1. Ru₂BiO₆ [P3̄1m], (101̄2) facet: r²SCAN+rVV10 specific surface energy 1.1 J/m2
2. Ga2SeS2 [Cmc21], (010) surface: r²SCAN+rVV10 specific surface energy 0.1 J/m2
3. AlGa₂Ta [I4̄m2], (1 0 1) facet: r²SCAN specific surface energy 1.7 J/m2
4. C15 Zn₂Zr, (1 0 0) facet: r²SCAN specific surface energy 1.8 J/m2
5. FeNdBaO₄ [Pnma], (1 1 0) facet: r²SCAN+U specific surface energy 1.1 J/m2
6. SnCsCl₃ [Pnma], (1 0 1) facet: r²SCAN+rVV10 specific surface energy 0.2 J/m2
7. Li2Mg2Mo3O8 [Cm], (20-1) surface: PBEsol (remark: may be polar) specific surface energy 1.4 J/m2
8. Ga₆Y₁₇GdO₃₆ [Cm], (3 1 1̄) facet: r²SCAN (remark: may be polar) specific surface energy 1.2 J/m2
9. GaZn₄Li₇N₆ [C222], (3 0 1) facet: r²SCAN specific surface energy 1.2 J/m2
10. ScSmSeS₂ [Pna2₁], (0 1 0) facet: r²SCAN specific surface energy 0.8 J/m2
11. Zn₂Hg₂TeSe₃ [C2], (0 1 1) facet: r²SCAN+rVV10 specific surface energy 0.4 J/m2
12. WNa₅SbSe₈ [Pnc2], (1 1 0) facet: r²SCAN+rVV10 specific surface energy 0.3 J/m2
13. CsCa2Cl5 [P-1], (011) surface: r²SCAN+rVV10 specific surface energy 0.2 J/m2
14. Ga₁₃Cu₂Ni₄Co₁₈Fe₁₀Nb [Pm], (0 0 1) facet: r²SCAN specific surface energy 1.4 J/m2
15. CrIn₂Te₄ [P3̄m1], (0001) facet: r²SCAN+rVV10 specific surface energy 0.1 J/m2
16. SnAl₂O₄ [Ama2], (0 1 0) facet: r²SCAN specific surface energy 1.1 J/m2
17. TiTl₂O₃ [P2₁/m], (1 0 0) facet: r²SCAN specific surface energy 0.3 J/m2
18. Ti₇UN₈ [Fm3̄m], (1 0 0) facet: r²SCAN specific surface energy 1.4 J/m2
19. CaMgAlPN4 [P31], (10-11) surface: r²SCAN (remark: may be polar) specific surface energy 2.1 J/m2
20. NiFe₃Zr₂ [P1], (0 1 2̄) facet: r²SCAN specific surface energy 2.3 J/m2
21. Pd₁₅MnAsS₁₅ [P1], (0 0 1) facet: r²SCAN specific surface energy 0.9 J/m2
22. Pb3SnTe4 [Pmm2], (121) surface: r²SCAN+rVV10 specific surface energy 0.4 J/m2
23. Al₂Ir₂Ba [P4/nmm], (0 0 1) facet: r²SCAN+rVV10 specific surface energy 0.3 J/m2
24. MgLi₂SiTe₄ [I4̄], (1 0 0) facet: r²SCAN+rVV10 specific surface energy 0.5 J/m2
25. PbSb2O6-type CaSb2O6 [P-31m], (0001) surface: r²SCAN (remark: may be polar) specific surface energy 2.2 J/m2
26. Co₃Fe₄ [R3̄m], (101̄7) facet: r²SCAN specific surface energy 2.6 J/m2
27. Y5Rh4Ge10 [P4/mbm], (310) surface: r²SCAN specific surface energy 1.4 J/m2
28. W₁₀Pb₉BaO₄₀ [I4̄], (1 0 0) facet: r²SCAN specific surface energy 0.5 J/m2
29. Mg₄Ca₅N₆ [C2/m], (4 0 1) facet: r²SCAN specific surface energy 0.8 J/m2
30. Se₅S [P1], (2̄ 1 1) facet: r²SCAN+rVV10 specific surface energy 0.2 J/m2
31. FeVO4 [Cmcm], (011) surface: r²SCAN+U specific surface energy 0.6 J/m2
32. Al₂MnO₅ [Cc], (1 0 0) facet: r²SCAN (remark: may be polar) specific surface energy 1.8 J/m2